{"compound": "MnLi3O2F2", "space_group": "#65", "method": "r²SCAN+U", "electron density of states mass [m_e]": 13, "effective density of conduction states at 300 K [per cm³]": 1.2e+21, "distance to the next conduction band of its spin [eV]": 1.41, "hole mass [m_e]": 6.0, "hole density of states mass [m_e]": 11, "effective density of valence states at 300 K [per cm³]": 9e+20}
{"compound": "NpTl2F6", "space_group": "#63", "method": "r²SCAN", "electron density of states mass [m_e]": 30, "effective density of conduction states at 300 K [per cm³]": 4.2e+21, "distance to the next conduction band of its spin [eV]": 0.07, "hole mass [m_e]": 28, "hole density of states mass [m_e]": 12, "effective density of valence states at 300 K [per cm³]": 1e+21}
{"compound": "PaAu2Cs2Te4", "space_group": "#12", "method": "r²SCAN+rVV10", "electron density of states mass [m_e]": 10, "effective density of conduction states at 300 K [per cm³]": 8.2e+20, "distance to the next conduction band of its spin [eV]": 0.06, "hole density of states mass [m_e]": 15, "effective density of valence states at 300 K [per cm³]": 1.5e+21, "distance to the next valence band of its spin [eV]": 0.52}
{"compound": "UMgI6", "space_group": "#162", "method": "r²SCAN+rVV10", "electron density of states mass [m_e]": 11, "effective density of conduction states at 300 K [per cm³]": 9.8e+20, "distance to the next conduction band of its spin [eV]": 0.00, "hole mass [m_e]": 11, "hole density of states mass [m_e]": 7.8, "effective density of valence states at 300 K [per cm³]": 5.4e+20}
{"compound": "U4PbO12", "space_group": "#12", "method": "r²SCAN+U", "electron density of states mass [m_e]": 30, "effective density of conduction states at 300 K [per cm³]": 4.2e+21, "distance to the next conduction band of its spin [eV]": 0.00, "hole density of states mass [m_e]": 35, "effective density of valence states at 300 K [per cm³]": 5.2e+21, "distance to the next valence band of its spin [eV]": 0.91}
{"compound": "UCs2Br5F", "space_group": "#8", "method": "r²SCAN+U", "electron density of states mass [m_e]": 8.1, "effective density of conduction states at 300 K [per cm³]": 5.8e+20, "distance to the next conduction band of its spin [eV]": 0.01, "distance to the conduction bottom of the other spin [eV]": 0.86, "hole mass [m_e]": 16, "hole density of states mass [m_e]": 6.0}
{"compound": "CrTl2NaF6", "space_group": "#225", "method": "r²SCAN+U", "electron density of states mass [m_e]": 1.1, "effective density of conduction states at 300 K [per cm³]": 2.7e+19, "distance to the next conduction band of its spin [eV]": 0.58, "distance to the conduction bottom of the other spin [eV]": 0.47, "hole mass [m_e]": 5.1, "hole density of states mass [m_e]": 6.5}
{"compound": "RhTlNa2Cl6", "space_group": "#146", "method": "r²SCAN+rVV10", "electron density of states mass [m_e]": 3.4, "effective density of conduction states at 300 K [per cm³]": 1.5e+20, "distance to the next conduction band [eV]": 0.14, "hole mass [m_e]": 2.8, "hole density of states mass [m_e]": 5.2, "effective density of valence states at 300 K [per cm³]": 3e+20}
{"compound": "C24H20O4PRe", "space_group": "#82", "method": "r²SCAN+rVV10", "electron density of states mass [m_e]": 9.4, "effective density of conduction states at 300 K [per cm³]": 7.2e+20, "distance to the next conduction band [eV]": 0.22, "hole mass [m_e]": 15, "hole density of states mass [m_e]": 13, "effective density of valence states at 300 K [per cm³]": 1.2e+21}
{"compound": "AgGd2KS4", "space_group": "#63", "method": "r²SCAN", "electron density of states mass [m_e]": 2.1, "effective density of conduction states at 300 K [per cm³]": 7.7e+19, "distance to the next conduction band of its spin [eV]": 0.00, "hole mass [m_e]": 0.93, "hole density of states mass [m_e]": 1.4, "effective density of valence states at 300 K [per cm³]": 4.3e+19}
{"compound": "UPaSrS6", "space_group": "#163", "method": "r²SCAN+rVV10", "electron density of states mass [m_e]": 11, "effective density of conduction states at 300 K [per cm³]": 8.9e+20, "distance to the next conduction band of its spin [eV]": 0.00, "distance to the conduction bottom of the other spin [eV]": 0.45, "hole density of states mass [m_e]": 19, "effective density of valence states at 300 K [per cm³]": 2e+21}
{"compound": "C2H6AlBr3Te", "space_group": "Pbcm", "method": "r²SCAN+rVV10", "electron density of states mass [m_e]": 1.4, "effective density of conduction states at 300 K [per cm³]": 4e+19, "distance to the next conduction band [eV]": 0.00, "hole mass [m_e]": 1.7, "hole density of states mass [m_e]": 2.8, "effective density of valence states at 300 K [per cm³]": 1.1e+20}
{"compound": "VInI2F", "space_group": "#123", "method": "r²SCAN+U+rVV10", "electron density of states mass [m_e]": 0.22, "effective density of conduction states at 300 K [per cm³]": 2.6e+18, "distance to the next conduction band of its spin [eV]": 1.19, "hole mass [m_e]": 0.39, "hole density of states mass [m_e]": 0.36, "effective density of valence states at 300 K [per cm³]": 5.3e+18}
{"compound": "nitryl fluoride", "space_group": "#14", "method": "r²SCAN+rVV10", "electron density of states mass [m_e]": 8.6, "effective density of conduction states at 300 K [per cm³]": 6.3e+20, "distance to the next conduction band [eV]": 0.00, "hole mass [m_e]": 12, "hole density of states mass [m_e]": 15, "effective density of valence states at 300 K [per cm³]": 1.5e+21}
{"compound": "CuRb5Cl6", "space_group": "#12", "method": "r²SCAN+rVV10", "electron density of states mass [m_e]": 0.48, "effective density of conduction states at 300 K [per cm³]": 8.4e+18, "distance to the next conduction band [eV]": 2.19, "hole density of states mass [m_e]": 25, "effective density of valence states at 300 K [per cm³]": 3.2e+21, "distance to the next valence band [eV]": 0.20}
{"compound": "K3PaF7", "space_group": "Cm", "method": "r²SCAN", "electron density of states mass [m_e]": 28, "effective density of conduction states at 300 K [per cm³]": 3.7e+21, "distance to the next conduction band of its spin [eV]": 0.02, "distance to the conduction bottom of the other spin [eV]": 0.12, "hole density of states mass [m_e]": 26, "effective density of valence states at 300 K [per cm³]": 3.3e+21}
{"compound": "C5H4NO3PSn", "space_group": "P21/c", "method": "r²SCAN+rVV10", "electron density of states mass [m_e]": 8.4, "effective density of conduction states at 300 K [per cm³]": 6.1e+20, "distance to the next conduction band [eV]": 0.00, "hole mass [m_e]": 5.8, "hole density of states mass [m_e]": 6.4, "effective density of valence states at 300 K [per cm³]": 4e+20}
{"compound": "Cs2GdTbTe4", "space_group": "P-3m1", "method": "r²SCAN+rVV10", "electron density of states mass [m_e]": 1.0, "effective density of conduction states at 300 K [per cm³]": 2.5e+19, "distance to the next conduction band of its spin [eV]": 0.01, "hole mass [m_e]": 0.67, "hole density of states mass [m_e]": 1.9, "effective density of valence states at 300 K [per cm³]": 6.5e+19}
{"compound": "Al8YLa7O24", "space_group": "#221", "method": "r²SCAN", "electron density of states mass [m_e]": 0.90, "effective density of conduction states at 300 K [per cm³]": 2.1e+19, "distance to the next conduction band [eV]": 0.00, "hole mass [m_e]": 1.6, "hole density of states mass [m_e]": 6.0, "effective density of valence states at 300 K [per cm³]": 3.7e+20}
{"compound": "Ba2MgMoO6", "space_group": "Fm-3m", "method": "r²SCAN", "electron density of states mass [m_e]": 2.8, "effective density of conduction states at 300 K [per cm³]": 1.2e+20, "distance to the next conduction band [eV]": 0.73, "hole mass [m_e]": 2.2, "hole density of states mass [m_e]": 7.5, "effective density of valence states at 300 K [per cm³]": 5.2e+20}
{"compound": "LaTcO4Cl", "space_group": "C2/m", "method": "r²SCAN", "electron density of states mass [m_e]": 2.8, "effective density of conduction states at 300 K [per cm³]": 1.2e+20, "distance to the next conduction band of its spin [eV]": 0.21, "hole density of states mass [m_e]": 28, "effective density of valence states at 300 K [per cm³]": 3.7e+21, "distance to the next valence band of its spin [eV]": 0.00}
{"compound": "Sr4PCl5", "space_group": "#71", "method": "r²SCAN+rVV10", "electron density of states mass [m_e]": 0.78, "effective density of conduction states at 300 K [per cm³]": 1.7e+19, "distance to the next conduction band [eV]": 0.63, "hole mass [m_e]": 1.3, "hole density of states mass [m_e]": 2.3, "effective density of valence states at 300 K [per cm³]": 9e+19}
{"compound": "U3RhCs2O12", "space_group": "#166", "method": "r²SCAN", "electron density of states mass [m_e]": 8.3, "effective density of conduction states at 300 K [per cm³]": 6e+20, "distance to the next conduction band of its spin [eV]": 1.04, "hole mass [m_e]": 3.7, "hole density of states mass [m_e]": 4.9, "effective density of valence states at 300 K [per cm³]": 2.7e+20}
{"compound": "AgPb2IBr4", "space_group": "C2/m", "method": "r²SCAN+rVV10", "electron density of states mass [m_e]": 1.1, "effective density of conduction states at 300 K [per cm³]": 2.8e+19, "distance to the next conduction band [eV]": 0.10, "hole mass [m_e]": 1.2, "hole density of states mass [m_e]": 2.0, "effective density of valence states at 300 K [per cm³]": 7.3e+19}
{"compound": "(NH4)3Ga2(PO4)3", "space_group": "C2/c", "method": "r²SCAN", "electron density of states mass [m_e]": 0.48, "effective density of conduction states at 300 K [per cm³]": 8.4e+18, "distance to the next conduction band [eV]": 1.60, "hole mass [m_e]": 4.3, "hole density of states mass [m_e]": 4.7, "effective density of valence states at 300 K [per cm³]": 2.5e+20}
{"compound": "Mg3Ta2O8", "space_group": "C2/c", "method": "r²SCAN", "electron density of states mass [m_e]": 12, "effective density of conduction states at 300 K [per cm³]": 1e+21, "distance to the next conduction band [eV]": 0.00, "hole mass [m_e]": 4.7, "hole density of states mass [m_e]": 7.0, "effective density of valence states at 300 K [per cm³]": 4.6e+20}
{"compound": "lanthanum orthotellurate", "space_group": "#19", "method": "r²SCAN", "electron density of states mass [m_e]": 0.72, "effective density of conduction states at 300 K [per cm³]": 1.5e+19, "distance to the next conduction band [eV]": 0.40, "hole mass [m_e]": 9.1, "hole density of states mass [m_e]": 15, "effective density of valence states at 300 K [per cm³]": 1.5e+21}
{"compound": "tin(II) chloride fluoride", "space_group": "#62", "method": "r²SCAN+rVV10", "electron density of states mass [m_e]": 0.97, "effective density of conduction states at 300 K [per cm³]": 2.4e+19, "distance to the next conduction band [eV]": 0.39, "hole mass [m_e]": 4.6, "hole density of states mass [m_e]": 8.7, "effective density of valence states at 300 K [per cm³]": 6.4e+20}
{"compound": "Pd2ZnK2O6", "space_group": "#12", "method": "r²SCAN", "electron density of states mass [m_e]": 4.0, "effective density of conduction states at 300 K [per cm³]": 2e+20, "distance to the next conduction band [eV]": 0.35, "hole mass [m_e]": 5.3, "hole density of states mass [m_e]": 10, "effective density of valence states at 300 K [per cm³]": 8.3e+20}
{"compound": "Sr6AsN2Cl3", "space_group": "C2/m", "method": "r²SCAN+rVV10", "electron density of states mass [m_e]": 1.4, "effective density of conduction states at 300 K [per cm³]": 4.1e+19, "distance to the next conduction band [eV]": 0.37, "hole mass [m_e]": 6.5, "hole density of states mass [m_e]": 8.0, "effective density of valence states at 300 K [per cm³]": 5.7e+20}
{"compound": "PuCdRbBr6", "space_group": "#163", "method": "r²SCAN+rVV10", "electron density of states mass [m_e]": 11, "effective density of conduction states at 300 K [per cm³]": 9.6e+20, "distance to the next conduction band of its spin [eV]": 0.00, "distance to the conduction bottom of the other spin [eV]": 1.34, "hole density of states mass [m_e]": 22, "effective density of valence states at 300 K [per cm³]": 2.6e+21}
{"compound": "HgAg2SiTe2Se2", "space_group": "#42", "method": "r²SCAN+rVV10", "electron density of states mass [m_e]": 0.092, "effective density of conduction states at 300 K [per cm³]": 7e+17, "distance to the next conduction band [eV]": 1.47, "hole mass [m_e]": 0.58, "hole density of states mass [m_e]": 0.99, "effective density of valence states at 300 K [per cm³]": 2.5e+19}